Relaxed structures from a DFT study of interstitial Li at the As core of the 90° Shockley partial in BAs (F-43m)

They can include metastable forms and reference structures, such as a clean host or a free molecule. Learned potentials proposed many of the starting structures, and made any amorphous part.

The defect in the dipole's cell (As288B288Li, charge +1), relaxed in r2SCAN:
577
Lattice="16.5858 -16.6472 0.0114 18.557 16.6472 -0.0169 0 0 13.5337" pbc="T T T"
As 17.331 -14.204 0.022
B 19.243 -13.496 0.022
As 13.289 -11.439 0.016
As 19.154 -11.425 0.016
B 15.241 -10.737 0.017
B 21.071 -10.706 0.01
As 9.282 -8.677 0.016
As 15.204 -8.655 0.013
As 21.039 -8.653 0.008
B 17.162 -7.966 0.012
As 17.177 -5.89 0.012
B 24.92 -5.254 0.002
B 7.258 -5.17 0.009
B 13.264 -5.175 0.008
B 19.14 -5.202 0.007
As 24.96 -3.205 0.023
As 7.191 -3.079 0.002
As 13.341 -3.089 0.009
As 19.218 -3.129 0.007
B 3.218 -2.429 0.023
B 15.355 -2.415 0.009
As 15.572 -0.341 0.023
B 0.989 0.356 0.031
B 17.557 0.352 0.004
As 17.791 2.424 0.009
As 30 2.382 0.014
As 6.492 2.485 0.005
As 12.063 2.55 0.023
B 25.822 3.018 0.033
B 19.78 3.119 0.006
B 31.942 3.131 0.009
B 14 3.174 0.009
As 25.848 5.137 0.015
As 14.078 5.223 0.007
As 19.888 5.194 0.006
B 27.84 5.847 0.004
B 16.02 5.901 0.005
B 21.871 5.877 0.008
As 16.056 7.961 0.004
As 21.906 7.962 0.006
B 12.192 8.628 0.012
B 17.995 8.66 0.002
B 23.875 8.655 0.01
As 12.197 10.666 0.01
As 17.982 10.731 -0.001
As 23.86 10.752 0.003
B 14.113 11.376 -0.007
B 19.917 11.433 0
As 19.841 13.509 0
B 15.951 14.182 -0.01
B 26.899 -2.57 0.086
As 2.991 -0.339 0.064
B 6.743 0.391 0.077
B 11.605 0.567 0.296
As 27.212 -0.576 0.402
B 9.952 0.561 0.991
As 29.497 -0.543 1.543
As 9.327 2.536 1.525
B 10.282 -5.125 1.649
As 10.304 -3.007 1.589
B 7.363 5.959 1.642
As 14.412 -14.211 1.71
B 16.338 -13.499 1.713
As 16.239 -11.428 1.708
As 22.039 -11.402 1.692
B 12.259 -10.781 1.706
B 18.175 -10.732 1.706
As 12.237 -8.67 1.699
As 18.137 -8.661 1.703
As 23.926 -8.659 1.677
B 8.291 -7.963 1.709
B 14.213 -7.969 1.706
B 20.079 -7.964 1.7
B 25.874 -8.025 1.693
As 25.853 -6.003 1.668
As 14.229 -5.875 1.706
As 20.088 -5.9 1.699
As 8.291 -5.838 1.696
B 27.828 -5.333 1.718
B 16.212 -5.194 1.705
B 22.037 -5.218 1.691
As 22.099 -3.15 1.693
As 4.246 -3.103 1.717
As 16.292 -3.114 1.708
B 29.727 -2.568 1.69
B 24.048 -2.479 1.696
B 6.201 -2.366 1.729
B 12.387 -2.355 1.682
B 18.282 -2.426 1.699
As 18.478 -0.353 1.691
As 24.231 -0.398 1.679
B 20.48 0.344 1.667
B 14.694 0.364 1.725
B 33.235 0.35 1.683
As 14.899 2.439 1.702
As 20.741 2.413 1.69
As 3.641 2.453 1.707
B 28.875 2.985 1.703
B 16.861 3.125 1.701
B 22.777 3.078 1.691
B 5.519 3.191 1.687
B 11.178 3.301 1.685
As 28.829 5.123 1.694
As 16.965 5.197 1.697
As 22.857 5.169 1.696
As 11.205 5.303 1.692
B 24.859 5.835 1.716
B 13.143 5.927 1.697
B 18.926 5.892 1.697
As 13.165 7.961 1.7
As 18.967 7.967 1.695
As 24.878 7.956 1.702
B 15.093 8.654 1.697
B 20.925 8.663 1.695
As 15.085 10.709 1.692
As 20.912 10.746 1.694
B 17.002 11.42 1.691
B 22.866 11.457 1.695
As 16.926 13.487 1.685
B 18.835 14.201 1.69
As 18.621 16.292 1.697
As 27.828 -3.26 1.751
As 12.729 -0.285 1.767
B 3.966 0.375 1.768
As 26.738 2.319 1.773
As 6.034 -0.268 1.867
B 26.191 0.29 1.931
As 9.847 -0.24 3.027
B 8.35 3.271 3.248
B 9.406 -2.3 3.29
As 32.285 -0.38 3.343
B 23.298 0.31 3.344
B 30.242 0.316 3.317
As 8.33 5.293 3.313
As 17.335 -14.203 3.404
B 19.244 -13.492 3.406
As 13.284 -11.446 3.396
As 19.152 -11.427 3.398
B 15.239 -10.742 3.397
B 21.072 -10.725 3.391
As 9.28 -8.681 3.398
As 15.204 -8.661 3.395
As 21.034 -8.67 3.39
B 11.251 -7.953 3.386
B 17.162 -7.97 3.394
B 22.967 -7.991 3.377
As 22.945 -5.952 3.386
As 17.178 -5.894 3.393
As 11.258 -5.834 3.368
B 24.871 -5.326 3.393
B 13.253 -5.16 3.398
B 19.14 -5.203 3.391
B 7.31 -5.11 3.397
Li 26.847 -4.661 3.441
As 24.88 -3.265 3.394
As 30.65 -3.205 3.406
As 13.309 -3.064 3.407
As 19.218 -3.131 3.389
As 7.298 -2.974 3.392
B 3.2 -2.433 3.4
B 15.34 -2.408 3.404
B 21.181 -2.443 3.385
As 21.345 -0.368 3.371
As 2.974 -0.341 3.415
As 15.553 -0.335 3.439
B 0.997 0.358 3.391
B 11.79 0.393 3.442
B 17.563 0.353 3.408
As 17.796 2.425 3.392
As 23.712 2.369 3.413
As 29.969 2.39 3.376
As 12.026 2.478 3.372
As 6.469 2.554 3.394
B 13.975 3.138 3.391
B 19.788 3.117 3.385
B 31.93 3.12 3.377
As 25.843 5.13 3.433
As 14.065 5.203 3.389
As 19.893 5.196 3.386
B 27.84 5.84 3.395
B 16.012 5.889 3.388
B 21.878 5.88 3.386
B 10.25 5.96 3.377
As 10.252 7.984 3.388
As 16.051 7.952 3.387
As 21.915 7.972 3.385
B 12.2 8.611 3.4
B 17.991 8.654 3.387
B 23.891 8.674 3.389
As 12.243 10.634 3.42
As 17.978 10.726 3.384
As 23.888 10.785 3.383
B 14.129 11.389 3.395
B 19.912 11.428 3.384
As 19.833 13.502 3.38
B 15.947 14.183 3.376
B 26.823 -2.553 3.503
B 25.812 3.01 3.476
B 6.924 0.559 3.693
As 26.508 -0.567 3.813
B 8.569 0.553 4.401
As 24.213 -0.552 4.936
As 9.189 2.517 4.927
As 10.292 -3.007 5.04
B 33.225 0.349 5.048
B 7.369 5.945 5.031
As 14.396 -14.215 5.089
B 16.33 -13.506 5.094
As 16.234 -11.432 5.091
As 22.036 -11.394 5.091
B 12.283 -10.748 5.088
B 18.171 -10.736 5.09
As 12.253 -8.653 5.079
As 18.132 -8.666 5.088
As 23.928 -8.664 5.068
B 8.289 -7.967 5.09
B 14.222 -7.96 5.085
B 20.073 -7.974 5.083
B 25.87 -8.014 5.092
As 25.845 -5.994 5.145
As 14.237 -5.873 5.083
As 20.079 -5.914 5.084
As 8.291 -5.844 5.085
B 16.218 -5.194 5.085
B 22.024 -5.24 5.083
B 10.275 -5.126 5.066
As 22.068 -3.191 5.081
As 4.226 -3.122 5.084
As 16.302 -3.118 5.086
B 24.008 -2.565 5.089
B 29.679 -2.496 5.088
B 6.16 -2.37 5.082
B 18.29 -2.425 5.083
B 12.338 -2.349 5.12
As 18.49 -0.351 5.091
As 29.486 -0.403 5.056
B 20.469 0.349 5.072
B 3.846 0.37 5.12
B 14.577 0.37 5.145
As 14.884 2.438 5.091
As 20.728 2.42 5.083
As 3.638 2.459 5.088
B 16.857 3.121 5.082
B 22.746 3.1 5.084
B 28.956 3.09 5.096
B 5.522 3.21 5.091
B 11.128 3.171 5.059
As 11.176 5.229 5.064
As 16.963 5.195 5.081
As 22.847 5.183 5.083
As 28.88 5.177 5.083
B 13.122 5.892 5.082
B 18.927 5.887 5.079
B 24.845 5.859 5.1
As 13.153 7.939 5.093
As 18.966 7.963 5.078
As 24.872 7.966 5.086
B 15.089 8.635 5.079
B 20.923 8.656 5.078
As 15.086 10.691 5.083
As 20.908 10.739 5.074
B 17.001 11.418 5.076
B 22.858 11.443 5.074
As 16.93 13.49 5.071
B 18.842 14.202 5.072
As 18.635 16.293 5.06
B 27.827 -5.32 5.16
As 27.817 -3.247 5.192
As 5.799 -0.288 5.173
As 12.497 -0.261 5.241
As 26.988 2.353 5.165
B 27.534 0.311 5.33
As 8.676 -0.27 6.405
B 9.136 -2.33 6.664
As 21.422 -0.377 6.73
As 32.361 -0.373 6.75
B 23.474 0.313 6.706
B 30.418 0.31 6.719
As 23.75 2.378 6.746
B 8.347 3.251 6.66
As 8.321 5.277 6.718
As 17.331 -14.204 6.789
B 19.243 -13.496 6.79
As 13.289 -11.439 6.783
As 19.154 -11.425 6.783
B 15.241 -10.737 6.784
B 21.071 -10.706 6.778
As 9.282 -8.677 6.783
As 15.204 -8.655 6.78
As 21.038 -8.653 6.776
B 11.257 -7.963 6.768
B 17.162 -7.966 6.78
B 22.975 -7.968 6.763
As 11.272 -5.855 6.75
As 17.177 -5.89 6.779
As 22.975 -5.92 6.777
B 24.918 -5.255 6.81
B 7.258 -5.17 6.776
B 13.264 -5.175 6.775
B 19.14 -5.202 6.777
As 24.96 -3.206 6.801
As 30.652 -3.223 6.766
As 7.191 -3.079 6.769
As 13.341 -3.089 6.775
As 19.218 -3.129 6.777
B 3.218 -2.429 6.79
B 15.355 -2.415 6.776
B 21.189 -2.446 6.771
As 2.991 -0.339 6.831
As 15.572 -0.341 6.79
B 0.989 0.356 6.799
B 6.743 0.391 6.844
B 17.557 0.352 6.771
As 17.791 2.424 6.776
As 30 2.381 6.784
As 6.492 2.484 6.773
As 12.063 2.55 6.791
B 25.822 3.017 6.802
B 19.78 3.119 6.773
B 31.942 3.131 6.777
B 14 3.174 6.776
As 25.848 5.136 6.782
As 14.078 5.223 6.777
As 19.888 5.194 6.773
B 27.84 5.847 6.771
B 10.25 5.937 6.754
B 16.02 5.901 6.772
B 21.871 5.877 6.775
As 10.253 7.965 6.767
As 16.056 7.961 6.774
As 21.906 7.962 6.773
B 12.192 8.628 6.783
B 17.995 8.66 6.769
B 23.875 8.655 6.777
As 12.197 10.666 6.819
As 17.982 10.731 6.769
As 23.86 10.752 6.77
B 14.113 11.376 6.764
B 19.917 11.433 6.768
As 19.841 13.509 6.768
B 15.949 14.182 6.76
B 26.898 -2.573 6.89
B 11.604 0.567 7.063
As 27.215 -0.579 7.183
B 9.951 0.561 7.758
As 29.495 -0.552 8.314
As 9.327 2.536 8.293
As 23.93 -8.654 8.447
B 10.282 -5.125 8.415
As 10.304 -3.007 8.356
B 12.387 -2.355 8.449
B 20.479 0.345 8.436
B 7.363 5.963 8.41
As 14.412 -14.211 8.477
B 16.338 -13.499 8.48
As 16.239 -11.428 8.475
As 22.04 -11.4 8.46
B 12.258 -10.781 8.474
B 18.175 -10.731 8.473
As 12.237 -8.67 8.466
As 18.137 -8.66 8.47
B 8.291 -7.963 8.476
B 14.213 -7.968 8.473
B 20.078 -7.964 8.468
B 25.873 -8.008 8.465
As 25.872 -5.979 8.482
As 14.229 -5.875 8.473
As 20.09 -5.9 8.469
As 8.291 -5.838 8.463
B 27.802 -5.318 8.526
B 16.212 -5.194 8.472
B 22.038 -5.218 8.467
As 22.106 -3.151 8.466
As 4.246 -3.103 8.484
As 16.292 -3.114 8.475
B 29.704 -2.579 8.463
B 24.058 -2.488 8.483
B 6.201 -2.366 8.496
B 18.281 -2.426 8.468
As 18.478 -0.353 8.458
As 24.233 -0.404 8.45
As 12.729 -0.285 8.534
B 33.235 0.35 8.451
B 3.966 0.375 8.535
B 14.694 0.364 8.492
As 26.738 2.319 8.542
As 14.899 2.438 8.47
As 20.741 2.413 8.457
As 3.642 2.454 8.474
B 28.873 2.986 8.471
B 16.861 3.125 8.468
B 22.777 3.079 8.459
B 5.519 3.192 8.455
B 11.178 3.301 8.452
As 28.829 5.123 8.462
As 16.965 5.197 8.465
As 22.857 5.17 8.463
As 11.205 5.303 8.461
B 24.859 5.835 8.483
B 13.142 5.93 8.466
B 18.926 5.892 8.464
As 13.162 7.966 8.475
As 18.967 7.967 8.463
As 24.878 7.956 8.469
B 15.091 8.655 8.464
B 20.925 8.663 8.462
As 15.079 10.71 8.466
As 20.912 10.746 8.461
B 16.998 11.42 8.46
B 22.866 11.457 8.462
As 16.925 13.487 8.454
B 18.834 14.201 8.457
As 18.621 16.292 8.464
As 27.802 -3.291 8.57
As 6.034 -0.268 8.634
B 26.19 0.29 8.706
As 9.846 -0.24 9.794
B 8.35 3.273 10.015
B 22.968 -7.983 10.144
As 11.257 -5.834 10.135
B 9.406 -2.3 10.057
As 21.346 -0.368 10.138
As 32.283 -0.382 10.109
B 23.299 0.309 10.112
B 30.24 0.315 10.083
As 29.969 2.388 10.143
As 12.026 2.478 10.139
B 31.929 3.12 10.144
As 8.33 5.295 10.08
B 10.25 5.965 10.144
As 19.833 13.502 10.146
B 15.943 14.183 10.142
As 17.335 -14.203 10.171
B 19.245 -13.491 10.173
As 13.284 -11.447 10.163
As 19.153 -11.426 10.165
B 15.239 -10.742 10.164
B 21.073 -10.722 10.158
As 9.28 -8.68 10.165
As 15.204 -8.661 10.162
As 21.037 -8.667 10.157
B 11.251 -7.952 10.153
B 17.162 -7.97 10.161
As 17.178 -5.894 10.161
As 22.968 -5.944 10.154
B 24.909 -5.315 10.159
B 13.253 -5.16 10.165
B 19.138 -5.203 10.158
B 7.31 -5.11 10.164
As 24.926 -3.297 10.163
As 30.646 -3.208 10.173
As 13.309 -3.064 10.174
As 19.218 -3.131 10.156
As 7.298 -2.974 10.159
B 3.2 -2.433 10.167
B 15.339 -2.408 10.171
B 21.182 -2.443 10.152
As 2.974 -0.341 10.182
As 15.552 -0.335 10.206
B 0.998 0.358 10.158
B 11.79 0.393 10.209
B 17.562 0.353 10.175
As 17.796 2.425 10.159
As 23.713 2.368 10.18
As 6.469 2.554 10.161
B 25.812 3.012 10.243
B 13.975 3.139 10.158
B 19.788 3.117 10.152
As 25.843 5.131 10.2
As 14.064 5.204 10.156
As 19.893 5.196 10.153
B 27.84 5.84 10.162
B 16.012 5.889 10.155
B 21.878 5.88 10.153
As 10.252 7.988 10.155
As 16.05 7.953 10.154
As 21.915 7.972 10.152
B 12.194 8.635 10.168
B 17.99 8.655 10.154
B 23.891 8.674 10.156
As 12.193 10.667 10.187
As 17.976 10.726 10.151
As 23.888 10.785 10.15
B 14.104 11.385 10.162
B 19.911 11.428 10.15
B 26.823 -2.59 10.27
B 6.924 0.56 10.46
As 26.513 -0.587 10.575
B 8.569 0.553 11.168
As 24.222 -0.56 11.695
As 9.189 2.518 11.693
As 12.253 -8.653 11.845
As 23.934 -8.656 11.831
B 20.073 -7.973 11.849
As 20.081 -5.913 11.849
B 22.025 -5.241 11.841
B 10.275 -5.126 11.833
As 22.075 -3.192 11.843
As 10.292 -3.007 11.807
B 24.016 -2.574 11.836
B 6.16 -2.37 11.849
B 18.289 -2.425 11.849
As 29.483 -0.408 11.821
B 20.47 0.35 11.837
B 33.225 0.349 11.813
As 20.728 2.42 11.849
B 16.857 3.121 11.849
B 22.746 3.101 11.849
B 11.128 3.172 11.826
As 11.176 5.23 11.829
As 16.963 5.195 11.847
As 28.88 5.178 11.849
B 13.121 5.895 11.847
B 18.926 5.887 11.845
B 7.371 5.951 11.797
As 18.966 7.963 11.844
B 15.086 8.637 11.845
B 20.923 8.656 11.845
As 15.08 10.691 11.842
As 20.908 10.739 11.841
B 16.997 11.418 11.841
B 22.858 11.443 11.841
As 16.93 13.49 11.835
B 18.842 14.201 11.838
As 18.634 16.293 11.827
As 14.397 -14.215 11.855
B 16.33 -13.506 11.861
As 16.234 -11.432 11.858
As 22.038 -11.392 11.858
B 12.283 -10.748 11.855
B 18.171 -10.736 11.857
As 18.132 -8.666 11.854
B 8.289 -7.967 11.857
B 14.222 -7.96 11.852
B 25.871 -7.99 11.853
As 25.872 -5.96 11.857
As 14.237 -5.873 11.85
As 8.291 -5.844 11.852
B 27.806 -5.303 11.884
B 16.218 -5.194 11.851
As 27.801 -3.272 11.916
As 4.226 -3.122 11.851
As 16.302 -3.117 11.853
B 29.664 -2.502 11.851
B 12.338 -2.349 11.887
As 18.49 -0.351 11.858
As 5.799 -0.288 11.939
B 3.846 0.371 11.887
B 14.578 0.37 11.912
As 14.884 2.437 11.858
As 26.988 2.354 11.929
As 3.638 2.46 11.855
B 28.955 3.091 11.861
B 5.523 3.212 11.857
As 22.847 5.184 11.85
B 24.845 5.859 11.867
As 13.15 7.944 11.852
As 24.872 7.966 11.853
As 12.497 -0.261 12.008
B 27.531 0.313 12.086
As 8.676 -0.269 13.172
B 9.136 -2.33 13.431
B 8.347 3.252 13.427
B 11.257 -7.963 13.535
B 22.976 -7.967 13.525
As 11.272 -5.855 13.517
As 22.977 -5.919 13.533
As 30.654 -3.221 13.521
B 21.189 -2.446 13.53
As 21.424 -0.376 13.494
As 32.361 -0.373 13.514
B 23.477 0.311 13.464
B 30.418 0.312 13.48
As 23.751 2.378 13.51
As 8.322 5.278 13.482
B 10.249 5.939 13.518
As 10.253 7.968 13.522
